Simulation summary

[DFT (r2SCAN)] BaCa5Zn4 [P4/mmm]: V/N = 29.3 A^3/atom
[r2SCAN+rVV10] CrPSe2S2 [C2/m, No. 12]: maximum spin moment within an atomic sphere = 2.77 μ_B
[r2SCAN+rVV10 shifted to the HSE06 gap] C8H6N4OS [P-1, No. 2]: long-wavelength refractive index = 1.82, clamped-ion dielectric permittivity ε(∞) = 3.31, refractive index n (λ = 589 nm) = 1.87, optical birefringence (λ → ∞) = 0.194, birefringence (λ = 589 nm) = 0.207, Abbe number Vd = 22
[DFT (r2SCAN)] LaIr3P [I4mm, No. 107]: interband contribution to ε2 at 0.5 eV = 28, interband contribution to ε2 at 0.75 eV = 35, interband contribution to ε2 at 1 eV = 48, interband contribution to ε2 at 1.25 eV = 47, interband contribution to ε2 at 1.5 eV = 34, interband contribution to ε2 at 2 eV = 23